First-principles data

r2SCAN gives HfTi2Al5 in I4/mmm, No. 139 a compression modulus of 118 GPa.
r2SCAN predicts that Lu3P2Se in P-3m1, No. 164 has a compression modulus of 93 GPa.
r2SCAN predicts that Sr14Sn3As12 in R3 has a compression modulus of 40 GPa.
r2SCAN predicts that PtSeS in P3m1 has a compression modulus of 33 GPa.